crystal & symmetry & functional & result \\
\hline
TiHf2N & Immm, no. 71 & r2SCAN meta-GGA & absolute value of the nuclear quadrupole coupling constant of titanium 49.1 MHz; max. NQR freq. (Ti) 10.5 MHz; principal component of the electric field gradient at the nitrogen site -1.75 ×10²¹ V/m²; (V_xx − V_yy)/V_zz at the N site 0.16; absolute value of the nuclear quadrupole coupling constant of nitrogen 0.866 MHz; max. NQR freq. (N) 0.684 MHz \\
LaMo2O7F & P2/c & r2SCAN meta-GGA & absolute value of the nuclear quadrupole coupling constant of molybdenum 6.44 MHz; max. NQR freq. (Mo) 1.88 MHz; principal component of the electric field gradient at the fluorine site 1.61 ×10²¹ V/m²; (V_xx − V_yy)/V_zz at the F site 0.02 \\
PdCa4Ge & C2/c, no. 15 & r2SCAN meta-GGA & absolute value of the nuclear quadrupole coupling constant of germanium 28.5 MHz; max. NQR freq. (Ge) 4.74 MHz \\
TiCoGe & P-62m & r2SCAN meta-GGA & absolute value of the nuclear quadrupole coupling constant of germanium 27.5 MHz; max. NQR freq. (Ge) 4.43 MHz \\
MnMgP2O7 & P-1, no. 2 & r2SCAN+U & absolute value of the nuclear quadrupole coupling constant of manganese 66.1 MHz; max. NQR freq. (Mn) 18.5 MHz \\
Na2MnS2O8 & C2/c, no. 15 & r2SCAN+U & absolute value of the nuclear quadrupole coupling constant of manganese 31.5 MHz; max. NQR freq. (Mn) 9.46 MHz; principal component of the electric field gradient at the sulfur site -0.51 ×10²¹ V/m²; (V_xx − V_yy)/V_zz at the S site 0.29; absolute value of the nuclear quadrupole coupling constant of sulfur 0.848 MHz; max. NQR freq. (S) 0.430 MHz \\
Y6GeAs2Se3 & C2/m & r2SCAN meta-GGA & absolute value of the nuclear quadrupole coupling constant of arsenic 9.70 MHz; max. NQR freq. (As) 4.89 MHz \\
ScLa3Sb5 & P6_3/mcm, no. 193 & r2SCAN+rVV10 & absolute value of the nuclear quadrupole coupling constant of scandium 3.48 MHz; max. NQR freq. (Sc) 0.747 MHz \\
V2CrRu3 & Cmmm & r2SCAN meta-GGA & absolute value of the nuclear quadrupole coupling constant of chromium 2.14 MHz; max. NQR freq. (Cr) 1.09 MHz \\
U2KCsO7 & P4/mmm, no. 123 & r2SCAN meta-GGA & absolute value of the nuclear quadrupole coupling constant of potassium 0.806 MHz; max. NQR freq. (K) 0.403 MHz; principal component of the electric field gradient at the uranium site 30.8 ×10²¹ V/m²; (V_xx − V_yy)/V_zz at the U site 0.00 \\
Sc2Ag8Zn & C2/m & r2SCAN meta-GGA & absolute value of the nuclear quadrupole coupling constant of zinc 7.62 MHz; max. NQR freq. (Zn) 2.21 MHz \\
Sc2ZrRh5B2 & P4/mbm & r2SCAN meta-GGA & absolute value of the nuclear quadrupole coupling constant of zirconium 3.53 MHz; max. NQR freq. (Zr) 1.06 MHz; principal component of the electric field gradient at the boron site -0.33 ×10²¹ V/m²; (V_xx − V_yy)/V_zz at the B site 0.40; absolute value of the nuclear quadrupole coupling constant of boron 0.324 MHz; max. NQR freq. (B) 0.166 MHz \\